Computed values

| Crystal | Symmetry | Method | Result |
|---|---|---|---|
| orthorhombic AuCu2Y6 | #71 | r2SCAN meta-GGA | bare conduction-electron plasma energy E_p 1.86 eV; minimum unscreened ħω_p over polarizations 1.55 eV; position of the lowest plasmon resonance 12.22 eV; −Re(ε)/Im(ε) at a wavelength of 633 nm 0.40; solar absorptance of an opaque sample 41 %; visible light transmission (VLT) through a 10 nm film 30 % |
| cubic ZnPtCoZr | #216 | r2SCAN meta-GGA | bare conduction-electron plasma energy E_p 3.65 eV; position of the lowest plasmon resonance 14.46 eV; solar absorptance of an opaque sample 49 %; visible light transmission (VLT) through a 10 nm film 22 %; average interband dielectric loss factor ε″ over the 800–2500 nm band 26 |